Task: estimate the harmonic transition-state theory on r2SCAN+rVV10//rev-vdW-DF2 result for the dissociation of Ru(CH3C(CH2)CH3)Cl(CO)3* into RuCl(CO)3* and CH3C(CH2)CH3* on Al/Ru-terminated RuAl(110) (remark: the same calculation in rev-vdW-DF2 missed its lab check on barriers; the barrier may be far too high, as the path may not begin at the reactant's lowest pose; the slab's lower magnetic state isn't used).
Answer: log10 of the backward rate constant in s⁻¹ (300 °C, per site at unit coverages) -1.5

Q: What does harmonic transition-state theory on RPBE//rev-vdW-DF2 give for the reaction Si3H8* → SiH3SiH2SiH2* + H* on Co/Si-terminated CoSi(100) precovered with 4.3 PF3 per nm² (1.17 nm² cell) (remark: an adsorbed state may be short-lived)?
A: The log10 of the backward rate constant in s⁻¹ (300 °C, per site at unit coverages) is 12.4.

Q: What does harmonic transition-state theory on optB88-vdW//rev-vdW-DF2 give for the reaction H2O* + O* → 2 OH* on Si-terminated Mo3Si(110) precovered with 11.8 O per nm² (1.35 nm² cell) (remark: the same calculation in rev-vdW-DF2 missed its lab check on clean surfaces' barriers; the surface itself rearranges; the layer has a lower arrangement that the search missed; the layer rearranges into a higher form than its reference, and a lower one may exist)?
A: The log10 of the backward rate constant in s⁻¹ (300 °C, per site at unit coverages) is 0.7.

Task: estimate the harmonic transition-state theory on RPBE//rev-vdW-DF2 result for Rh(Me-amd)(CO)2(ads) → Rh(CH3NC(CH3)NCH2)(CO)2(ads) + H(ads) on the Rh(111) surface precovered with 23.5 B atoms per nm² (1.57 nm² cell, Me-amd: N,N'-dimethylacetamidinate) (remark: the surface itself rearranges; the layer rearranges into a lower form than its reference; an adsorbed state may be short-lived; the layer has a lower arrangement that the search missed; the search may have missed a lower arrangement of the layer).
Answer: log10 of the backward rate constant in s⁻¹ (300 °C, per site at unit coverages) -12.1